Relaxed structures from a DFT study of the reaction GaH(g) → GaH* (adsorption of a growth species) on H-covered InN(0001)-2×2 with N adatoms

They can include metastable forms and reference structures, such as a clean host or a free molecule. Learned potentials proposed many of the starting structures, and made any amorphous part.

A slab (B3F9GaH16In48N51), relaxed in r2SCAN+rVV10 with the first 45 atoms held:
128
Lattice="12.2549 0 0 -6.1275 10.6131 0 0 0 27.5" pbc="T T F"
F 3.507 1.156 6
F 9.5 2.459 6
F -0.753 3.46 6
F -2.62 4.693 6
F 3.373 5.997 6
F 5.375 6.998 6
F 3.507 8.231 6
F -2.754 9.535 6
F -0.753 10.536 6
B 4.085 0 6.457
B -2.042 3.538 6.457
B 4.085 7.075 6.457
H 10.213 0 6.987
H 1.021 1.769 6.987
H 7.149 1.769 6.987
H 4.085 3.538 6.987
H 1.021 5.307 6.987
H 7.149 5.307 6.987
H -2.043 7.075 6.987
H -5.106 8.844 6.987
H 1.021 8.844 6.987
N 4.085 0 7.997
N 10.213 0 7.997
N 1.021 1.769 7.997
N 7.149 1.769 7.997
N -2.042 3.538 7.997
N 4.085 3.538 7.997
N 1.021 5.307 7.997
N 7.149 5.307 7.997
N -2.043 7.075 7.997
N 4.085 7.075 7.997
N -5.106 8.844 7.997
N 1.021 8.844 7.997
In 2.042 0 8.685
In 8.17 0 8.685
In -1.021 1.769 8.685
In 5.106 1.769 8.685
In 2.042 3.538 8.685
In 8.17 3.538 8.685
In -1.021 5.307 8.685
In 5.106 5.307 8.685
In -4.085 7.075 8.685
In 2.042 7.075 8.685
In -1.021 8.844 8.685
In 5.106 8.844 8.685
N 8.178 0.003 10.839
N 5.106 1.778 10.835
N 11.233 1.756 10.847
N 8.166 3.516 10.841
N 2.046 3.556 10.835
N -1.014 5.314 10.837
N -4.079 7.095 10.83
N 2.037 7.055 10.845
N -1.022 8.84 10.847
N 5.106 8.851 10.835
N 5.088 5.298 10.852
N -4.087 10.608 10.85
In 4.094 0.011 11.547
In 1.028 1.78 11.526
In -2.034 3.545 11.532
In 7.152 5.305 11.483
In 1.028 8.831 11.526
In 7.129 1.76 11.565
In 4.083 3.519 11.577
In 1.007 5.307 11.591
In -2.033 7.068 11.558
In 4.082 7.092 11.551
In 7.129 8.853 11.565
In 4.095 10.601 11.573
N 7.166 5.309 13.603
N 4.111 0.026 13.72
N 1.041 1.803 13.657
N 7.11 1.751 13.726
N 4.089 3.501 13.743
N -2.032 3.553 13.695
N -2.034 7.063 13.713
N 4.091 7.115 13.725
N 1.041 8.816 13.658
N 7.11 8.861 13.726
N 4.108 10.59 13.737
N 0.977 5.306 13.756
In 8.156 3.547 14.327
In 5.138 5.311 14.296
In 8.153 7.068 14.337
In 2.04 0.031 14.354
In -0.99 1.778 14.359
In 2.035 3.548 14.443
In 2.038 7.067 14.433
In -0.99 8.844 14.359
In 2.037 10.584 14.363
In -1.06 5.305 14.522
In 5.107 1.763 14.557
In 5.107 8.848 14.557
N 8.118 3.559 16.441
N 5.197 5.31 16.397
N 8.116 7.056 16.45
N 2.032 0.076 16.472
N -0.937 1.783 16.482
N -0.937 8.836 16.482
N 2.03 10.539 16.48
N 2.036 3.582 16.585
N 2.038 7.033 16.577
N -1.159 5.308 16.776
N 5.115 1.763 16.889
N 5.115 8.854 16.889
In 10.147 0.151 17.296
In 7.312 1.746 17.287
In 1.052 1.797 17.324
In 10.1 3.389 17.267
In 4.075 3.704 17.269
In 7.168 5.306 17.255
In 4.074 6.915 17.271
In -2.155 7.23 17.267
In 1.052 8.815 17.324
In -4.943 8.873 17.287
In -2.108 10.469 17.297
In 0.932 5.31 17.422
N 9.187 1.773 18.535
N -3.068 8.849 18.535
N 3.809 5.311 18.918
H 7.149 5.299 19.017
H 1.063 1.755 19.085
H 1.066 8.843 19.086
H 9.192 1.785 19.554
H 4.597 5.311 19.567
H -3.063 8.838 19.554
Ga 2.091 5.31 19.737
H 2.09 5.307 21.296

A slab (B3F9GaH16In48N51), relaxed in r2SCAN+rVV10 with the first 45 atoms held:
128
Lattice="12.2549 0 0 -6.1275 10.6131 0 0 0 27.5" pbc="T T F"
F 3.507 1.156 6
F 9.5 2.459 6
F -0.753 3.46 6
F -2.62 4.693 6
F 3.373 5.997 6
F 5.375 6.998 6
F 3.507 8.231 6
F -2.754 9.535 6
F -0.753 10.536 6
B 4.085 0 6.457
B -2.042 3.538 6.457
B 4.085 7.075 6.457
H 10.213 0 6.987
H 1.021 1.769 6.987
H 7.149 1.769 6.987
H 4.085 3.538 6.987
H 1.021 5.307 6.987
H 7.149 5.307 6.987
H -2.043 7.075 6.987
H -5.106 8.844 6.987
H 1.021 8.844 6.987
N 4.085 0 7.997
N 10.213 0 7.997
N 1.021 1.769 7.997
N 7.149 1.769 7.997
N -2.042 3.538 7.997
N 4.085 3.538 7.997
N 1.021 5.307 7.997
N 7.149 5.307 7.997
N -2.043 7.075 7.997
N 4.085 7.075 7.997
N -5.106 8.844 7.997
N 1.021 8.844 7.997
In 2.042 0 8.685
In 8.17 0 8.685
In -1.021 1.769 8.685
In 5.106 1.769 8.685
In 2.042 3.538 8.685
In 8.17 3.538 8.685
In -1.021 5.307 8.685
In 5.106 5.307 8.685
In -4.085 7.075 8.685
In 2.042 7.075 8.685
In -1.021 8.844 8.685
In 5.106 8.844 8.685
N 8.184 0.015 10.83
N 5.109 1.779 10.837
N 2.056 3.55 10.835
N 8.167 3.535 10.847
N -1.014 5.311 10.835
N 5.092 5.292 10.845
N -4.086 7.084 10.839
N -1.038 8.83 10.841
N 5.112 8.848 10.835
N -4.095 10.606 10.847
N 11.231 1.765 10.85
N 2.044 7.055 10.852
In 4.087 0.01 11.532
In 1.028 1.78 11.526
In -2.038 3.551 11.547
In 7.134 5.306 11.526
In 1.019 8.846 11.483
In 7.137 1.773 11.559
In 4.092 3.525 11.591
In 1.006 5.295 11.577
In -2.04 7.054 11.565
In 4.101 7.082 11.551
In 7.133 8.847 11.574
In 4.102 10.601 11.565
N 1.015 8.86 13.603
N 4.093 0.017 13.695
N 1.041 1.803 13.657
N 7.134 1.77 13.713
N -2.032 3.573 13.72
N 0.988 5.292 13.743
N 7.115 5.309 13.658
N -2.039 7.033 13.726
N 4.117 7.101 13.725
N 7.117 8.853 13.737
N 4.119 10.588 13.726
N 4.107 3.5 13.755
In 2.03 7.104 14.296
In -1.007 8.837 14.327
In 2.045 10.594 14.337
In 2.035 0.031 14.358
In -0.993 1.782 14.354
In 2.055 3.536 14.443
In 8.154 3.564 14.359
In 5.101 5.299 14.433
In 8.148 7.056 14.363
In 5.124 1.734 14.521
In -1.027 5.304 14.557
In 5.109 8.847 14.557
N 2 7.155 16.397
N -0.976 8.81 16.441
N 2.052 10.556 16.45
N 2.013 0.08 16.481
N -0.95 1.798 16.472
N 8.121 3.606 16.482
N 8.112 7.028 16.48
N 2.084 3.555 16.585
N 5.072 5.282 16.576
N 5.176 1.651 16.777
N -1.03 5.312 16.889
N 5.11 8.857 16.889
In 10.155 0.156 17.287
In 7.338 1.749 17.267
In 1.031 1.809 17.324
In 10.12 3.408 17.297
In 7.108 5.318 17.324
In 1.17 5.381 17.269
In 3.951 6.986 17.271
In -2.144 7.206 17.287
In -4.943 8.863 17.296
In 1.011 8.861 17.255
In -2.115 10.442 17.267
In 4.132 3.462 17.421
N 9.198 1.768 18.535
N -3.058 8.842 18.535
N 2.695 5.954 18.918
H 1.014 8.839 19.017
H 0.99 1.798 19.085
H 7.124 5.343 19.086
H 9.186 1.767 19.554
H 2.302 6.637 19.567
H -3.051 8.853 19.554
Ga 3.556 4.467 19.738
H 3.557 4.466 21.296

A slab (B3F9GaH16In48N51), relaxed in r2SCAN+rVV10 with the first 45 atoms held:
128
Lattice="12.2549 0 0 -6.1275 10.6131 0 0 0 27.5" pbc="T T F"
F 3.507 1.156 6
F 9.5 2.459 6
F -0.753 3.46 6
F -2.62 4.693 6
F 3.373 5.997 6
F 5.375 6.998 6
F 3.507 8.231 6
F -2.754 9.535 6
F -0.753 10.536 6
B 4.085 0 6.457
B -2.042 3.538 6.457
B 4.085 7.075 6.457
H 10.213 0 6.987
H 1.021 1.769 6.987
H 7.149 1.769 6.987
H 4.085 3.538 6.987
H 1.021 5.307 6.987
H 7.149 5.307 6.987
H -2.043 7.075 6.987
H -5.106 8.844 6.987
H 1.021 8.844 6.987
N 4.085 0 7.997
N 10.213 0 7.997
N 1.021 1.769 7.997
N 7.149 1.769 7.997
N -2.042 3.538 7.997
N 4.085 3.538 7.997
N 1.021 5.307 7.997
N 7.149 5.307 7.997
N -2.043 7.075 7.997
N 4.085 7.075 7.997
N -5.106 8.844 7.997
N 1.021 8.844 7.997
In 2.042 0 8.685
In 8.17 0 8.685
In -1.021 1.769 8.685
In 5.106 1.769 8.685
In 2.042 3.538 8.685
In 8.17 3.538 8.685
In -1.021 5.307 8.685
In 5.106 5.307 8.685
In -4.085 7.075 8.685
In 2.042 7.075 8.685
In -1.021 8.844 8.685
In 5.106 8.844 8.685
N 8.179 0 10.837
N 5.106 1.772 10.836
N 11.235 1.752 10.846
N 8.163 3.52 10.85
N 2.041 3.557 10.844
N -1.006 5.314 10.848
N -4.082 7.091 10.838
N -1.02 8.844 10.846
N 5.106 8.857 10.836
N -4.085 10.611 10.849
N 5.097 5.298 10.864
N 2.032 7.055 10.855
In 4.091 0.007 11.549
In 1.025 1.773 11.523
In -2.031 3.537 11.515
In 7.156 5.306 11.509
In -2.031 7.075 11.542
In 4.082 7.099 11.533
In 1.025 8.838 11.524
In 7.13 1.753 11.554
In 4.083 3.513 11.56
In 1.011 5.306 11.609
In 7.13 8.859 11.555
In 4.092 10.605 11.575
N 4.107 0.018 13.727
N 7.111 1.734 13.721
N 1.034 1.786 13.666
N -2.029 3.538 13.688
N 4.091 3.483 13.741
N 7.169 5.309 13.667
N -2.032 7.077 13.707
N 4.093 7.133 13.723
N 1.033 8.831 13.666
N 7.111 8.877 13.722
N 4.104 10.597 13.744
N 0.982 5.306 13.826
In 5.097 5.311 14.242
In 8.171 3.501 14.295
In -4.087 7.112 14.309
In 2.047 0.029 14.372
In -0.991 1.77 14.375
In 2.047 3.507 14.409
In 2.051 7.106 14.4
In -0.991 8.849 14.377
In 2.042 10.585 14.383
In -1.107 5.304 14.481
In 5.117 1.742 14.552
In 5.117 8.867 14.553
N 5.134 5.307 16.382
N 2.035 0.076 16.499
N -0.945 1.781 16.506
N 8.143 3.511 16.454
N 8.139 7.097 16.467
N -0.946 8.831 16.508
N 2.035 10.536 16.509
N 2.055 3.546 16.617
N 2.057 7.068 16.607
N -1.178 5.309 16.831
N 5.13 1.747 16.907
In 7.171 5.302 16.863
N 5.129 8.868 16.907
In 0.946 5.31 16.982
In 4.096 3.646 17.242
In 4.098 6.969 17.25
In 10.147 0.144 17.327
In 7.303 1.72 17.344
In 10.117 3.375 17.326
In -2.14 7.241 17.335
In -4.954 8.897 17.342
In -2.109 10.472 17.324
In 1.029 1.764 17.366
In 1.029 8.845 17.367
N 9.18 1.774 18.584
N -3.079 8.848 18.585
N 3.982 5.334 18.943
H 1.031 1.772 19.126
H 6.826 5.325 19.12
H 1.04 8.829 19.127
H 3.156 5.324 19.546
H 9.193 1.769 19.604
H -3.068 8.855 19.605
Ga 5.49 5.225 19.978
H 5.591 5.063 21.502
